Computed values

MoNbS4, atomically thin sheet, under an in-plane biaxial strain of -1% by DFT (LDA) → work function φ 6.20 eV
TaS2, atomically thin sheet, under an in-plane biaxial strain of +0.75% by DFT-PBE → work function φ 5.99 eV
CrSbS3, atomically thin sheet, under an in-plane biaxial strain of -1.2% by DFT-PBEsol (remark: doubtful) → work function φ 5.11 eV
SnMo2WTe8, atomically thin sheet, +0.75% in-plane uniaxial strain perpendicular to the shortest lattice vector by rev-vdW-DF2 (remark: doubtful) → work function φ 4.66 eV